First-principles data

HfO2: monoclinic HfO2 with 4 O added, structure 8c8a4b
functional: PBEsol
E$_{rel}$ (start = 0): -0.61 eV

Si with 1 Cu, 2 H and 1 extra Si added (charge state +1, configuration 165933)
functional: r2SCAN
E$_{rel}$ (start = 0): -2.20 eV